1. BaCu4Zn9 (I4/mcm, No. 140): DFT-r2SCAN interband ε_2 at 3 eV 13, interband ε_2 at 5 eV 4.6
2. Ag3Zn7Ga (P3m1): DFT-r2SCAN interband ε_2 at 3 eV 9.0, interband ε_2 at 5 eV 2.4
3. Y6Zn23 (Fm-3m): DFT-r2SCAN interband ε_2 at 3 eV 19, interband ε_2 at 5 eV 6.0
4. Cu4SnSb (F-43m, No. 216): DFT-r2SCAN interband ε_2 at 0.5 eV 84, interband ε_2 at 0.75 eV 41, interband ε_2 at 1 eV 24, interband ε_2 at 1.25 eV 19, interband ε_2 at 1.5 eV 22, interband ε_2 at 2 eV 33
5. Sc3NiRh2 (P4/mmm, No. 123): DFT-r2SCAN interband ε_2 at 0.5 eV 103, interband ε_2 at 0.75 eV 42, interband ε_2 at 1 eV 26, interband ε_2 at 1.25 eV 20, interband ε_2 at 1.5 eV 13, interband ε_2 at 2 eV 8.8
6. FeB2 (Pmmn, No. 59): DFT-r2SCAN interband ε_2 at 0.5 eV 29, interband ε_2 at 0.75 eV 35, interband ε_2 at 1 eV 28, interband ε_2 at 1.25 eV 21, interband ε_2 at 1.5 eV 19, interband ε_2 at 2 eV 15
7. Co2MnIn (P4/mmm): DFT-r2SCAN interband ε_2 at 3 eV 19, interband ε_2 at 5 eV 8.7
8. Co2N (Pnnm, No. 58): DFT-r2SCAN interband ε_2 at 0.5 eV 91, interband ε_2 at 0.75 eV 60, interband ε_2 at 1 eV 48, interband ε_2 at 1.25 eV 43, interband ε_2 at 1.5 eV 37, interband ε_2 at 2 eV 26
9. Ba2RhZn6 (P-3m1, No. 164): DFT-r2SCAN interband ε_2 at 0.5 eV 61, interband ε_2 at 0.75 eV 40, interband ε_2 at 1 eV 24, interband ε_2 at 1.25 eV 19, interband ε_2 at 1.5 eV 17, interband ε_2 at 2 eV 13
10. SrCu2Zn5 (Immm, No. 71): DFT-r2SCAN interband ε_2 at 0.5 eV 116, interband ε_2 at 0.75 eV 66, interband ε_2 at 1 eV 44, interband ε_2 at 1.25 eV 35, interband ε_2 at 1.5 eV 23, interband ε_2 at 2 eV 11
11. AgMg3S4 (Pm-3m, No. 221): DFT-r2SCAN interband ε_2 at 3 eV 0.32, interband ε_2 at 5 eV 2.3
12. ScNbZn17 (R3m): DFT-r2SCAN interband ε_2 at 3 eV 30, interband ε_2 at 5 eV 6.2